The reaction Al-O + H2S → Al-SH + H-O of one molecule with one Al-O bond in amorphous Al2O3 network (one representative bond, d(Al–O) = 1.82 Å, forming ∠Al–O–Al = 118° and 132°, attacked Al bound to 5 O, leaving O to 3 Al) was studied in rev-vdW-DF2 on r2SCAN+rVV10 geometries (remark: barely checked against measurements; a learned potential made the glass; other bonds change too; probably about 0.2 eV too low, to judge by coupled cluster on molecules; the search is unsure in glasses with a metal; the attacked bond doesn't fully break), where its activation barrier (from the molecule's lowest state beside the bond) equals 0.19 eV.